| Formula | Symmetry | Case | Method | Remark | Eb to the dislocation (q = +1, Eb > 0 attractive) [eV] |
|---|---|---|---|---|---|
| SiC | No. 216 | Na_i at the Si-terminated core of the Lomer dislocation, Burgers vector 1/2⟨110⟩, line along ⟨110⟩, glide plane (001), core structure: 5/7 ring, one defect per 12.3 Å of line | dielectric-dependent r2SCAN hybrid on r2SCAN geometries | the same calculation in r2SCAN missed its lab check in Si; the crystal between the cell's cores is strongly sheared | 5.09 |